Compound	Symmetry	System	Theory	Result
ZrNbSb	Pnma	(100) surface, 3.7 Å film	r2SCAN	mean distance to the closest neighbouring atom 2.804 angstrom; film thickness measured between the outermost atomic centers 1.920 angstrom; smallest interatomic separation 2.780 angstrom
Ca₂Cu₂Sn	#15	-	r²SCAN+rVV10	near-Fermi-level density of states (DOS, window half-width ≈ 0.2 eV) 0.305 states/eV per atom